Q: What does r2SCAN give for hexagonal Np2Co3Si (space group P63/mmc)?
A: The net spin moment is 0.00 Bohr magnetons per atom.